Simulation summary

Bi₇Nb₃O₁₈ (#1), Cr replacing Nb (CrNb), 1a site at (0.83, 0.64, 0.79) | r2SCAN with HSE06 band edges | zero phonon line (hole capture at charge -2): 1.66 eV | relaxation energy (hole capture at charge -2): 0.79 eV | mean phonon energy (hole capture at charge -2): 54 meV | lower bound on the Huang Rhys factor (hole capture at charge -2): 14.7 | classical barrier to nonradiative capture (hole capture at charge -2): 0.23 eV | emission peak if radiative (hole capture at charge -2): 0.86 eV
hexagonal La2O3 (P-3m1), Hf on La's site | HSE | zero phonon line (electron capture at charge +2): 4.61 eV | relaxation energy (electron capture at charge +2): 1.61 eV | mean phonon energy (electron capture at charge +2): 51 meV | lower bound on the Huang Rhys factor (electron capture at charge +2): 31.4 | classical barrier to nonradiative capture (electron capture at charge +2): 1.40 eV | emission peak if radiative (electron capture at charge +2): 3.00 eV
As₂O₅ (#92), C replacing O (CO), site multiplicity 8, Wyckoff letter b, coordinates 0.02, 0.76, 0.67 | r2SCAN with HSE06 band edges (remark: further charges may be stable) | zero phonon line (hole capture at charge -2): 2.87 eV | relaxation energy (hole capture at charge -2): 0.78 eV | mean phonon energy (hole capture at charge -2): 65 meV | lower bound on the Huang Rhys factor (hole capture at charge -2): 12.1 | classical barrier to nonradiative capture (hole capture at charge -2): 1.39 eV | emission peak if radiative (hole capture at charge -2): 2.09 eV
2H-WSe₂, antisite Se on the W sublattice (SeW) | r2SCAN+rVV10 with HSE06 band edges | zero phonon line (hole capture at charge -1): 0.85 eV | relaxation energy (hole capture at charge -1): 0.03 eV | emission peak if radiative (hole capture at charge -1): 0.82 eV | emission width at 300 K (hole capture at charge -1): 0.09 eV
WMoS4 (P-6m2), Re on Mo's site | r2SCAN+rVV10 with HSE06 band edges | zero phonon line (hole capture at charge 0): 0.91 eV | relaxation energy (hole capture at charge 0): 0.19 eV | mean phonon energy (hole capture at charge 0): 24 meV | lower bound on the Huang Rhys factor (hole capture at charge 0): 8.0 | classical barrier to nonradiative capture (hole capture at charge 0): 0.69 eV | emission peak if radiative (hole capture at charge 0): 0.72 eV
La6MoO12 (R-3), interstitial La | r2SCAN with HSE06 band edges (remark: further charges may be stable) | zero phonon line (hole capture at charge +2): 2.55 eV | relaxation energy (hole capture at charge +2): 0.91 eV | mean phonon energy (hole capture at charge +2): 68 meV | lower bound on the Huang Rhys factor (hole capture at charge +2): 13.5 | classical barrier to nonradiative capture (hole capture at charge +2): 0.74 eV | emission peak if radiative (hole capture at charge +2): 1.64 eV
Cd3ZnS4 (P-43m), Cd vacancy | r2SCAN with HSE06 band edges (remark: further charges may be stable) | zero phonon line (electron capture at charge -1): 1.10 eV | relaxation energy (electron capture at charge -1): 0.54 eV | mean phonon energy (electron capture at charge -1): 19 meV | lower bound on the Huang Rhys factor (electron capture at charge -1): 28.1 | classical barrier to nonradiative capture (electron capture at charge -1): 0.15 eV | emission peak if radiative (electron capture at charge -1): 0.56 eV
Cd2ZnTe3 (Cc), Co on Zn's site | r2SCAN+rVV10 with HSE06 band edges | zero phonon line (hole capture at charge -1): 1.44 eV | relaxation energy (hole capture at charge -1): 0.16 eV | mean phonon energy (hole capture at charge -1): 14 meV | lower bound on the Huang Rhys factor (hole capture at charge -1): 11.7 | classical barrier to nonradiative capture (hole capture at charge -1): 2.54 eV | emission peak if radiative (hole capture at charge -1): 1.28 eV
NaBS₂ (#167), P replacing S (PS), Wyck. 18e, frac. coords [0.88, 0, 0.25] | r2SCAN with HSE06 band edges | zero phonon line (electron capture at charge 0): 2.40 eV | relaxation energy (electron capture at charge 0): 0.50 eV | mean phonon energy (electron capture at charge 0): 70 meV | lower bound on the Huang Rhys factor (electron capture at charge 0): 7.2 | classical barrier to nonradiative capture (electron capture at charge 0): 1.81 eV | emission peak if radiative (electron capture at charge 0): 1.90 eV
c-Zr₃N₄ (#220), interstitial Zr (Zrᵢ) | r2SCAN with HSE06 band edges (remark: further charges may be stable) | zero phonon line (hole capture at charge +2): 0.84 eV | relaxation energy (hole capture at charge +2): 0.34 eV | mean phonon energy (hole capture at charge +2): 59 meV | classical barrier to nonradiative capture (hole capture at charge +2): 0.18 eV | emission peak if radiative (hole capture at charge +2): 0.50 eV | emission width at 300 K (hole capture at charge +2): 0.37 eV
CaGa₂S₄ (#70), Gd replacing Ca (GdCa), 8a site at (0.12, 0.12, 0.12) | r2SCAN with HSE06 band edges | zero phonon line (hole capture at charge 0): 3.32 eV | relaxation energy (hole capture at charge 0): 0.20 eV | emission peak if radiative (hole capture at charge 0): 3.12 eV | emission width at 300 K (hole capture at charge 0): 0.24 eV
3R-MoS2 (R3m), interstitial Mo | r2SCAN+rVV10 with HSE06 band edges (remark: further charges may be stable) | zero phonon line (electron capture at charge +2): 1.01 eV | relaxation energy (electron capture at charge +2): 0.04 eV | emission peak if radiative (electron capture at charge +2): 0.97 eV | emission width at 300 K (electron capture at charge +2): 0.10 eV